DFT results

N interstitial at the coincidence-site-lattice interface between RhAl(110) and O-terminated α-SiO2(0001) (quartz), one impurity atom per 1.25 nm², near-coincidence match of 10:6 surface cells, in-plane rotation 0°, misfit accommodated by straining SiO2 0.9% and -1.1% | r2SCAN (remark: not checked against measurements; an idealized interface, with no sites tried inside the SiO2; the partner has distorted) | lowest segregation energy relative to an interstitial site in bulk RhAl (negative = favored): -3.23 eV
bixbyite In2O3 in Ia-3, no. 206, As_{i} migration, path: the lowest for long-range travel, charge +3 | PBEsol (remark: a rival form or path lies close; not checked against measurements) | migration volume (positive if pressure raises the barrier): 4.5 Å3 | biaxial strain sensitivity of the activation energy for migration, (001) plane, tension positive, signed minimum over orientations: -61 meV/% | strain derivative of the migration barrier for biaxial strain in the (001) plane (tensile positive), maximum over orientations: -29 meV/% | lower limit over orientations of the slope of hopping barrier versus tensile strain, uniaxial loading along [110]: -67 meV/% | max. dE_m/dε over orientations (uniaxial stress ∥ [110], tensile ε > 0): 48 meV/%
the aqueous cleavage of the Si-C bond of Si(OH)3-CH3 (a cluster model of a low-k organosilicate) by water (helped by ethylenediamine), 3 further explicit waters, etchant at 1 mol/L, associative path | LC-ωPBE-D3(BJ)/SMD//B3LYP-D4 (remark: this method missed its lab check; the change with temperature is unreliable) | per-bond log10 TST rate (rate in s⁻¹) for 1 M etchant at T = 80 °C: -13.3
gas-phase dissociative electron attachment e⁻ + PtMe(cod) → Pt(cod)⁻ + CH3, cod: 1,5-cyclooctadiene | PBE0-D3(BJ)//ωB97X-D3(BJ) (remark: not checked against measurements) | 0 K thermochemical limit for the reaction: 2.04 eV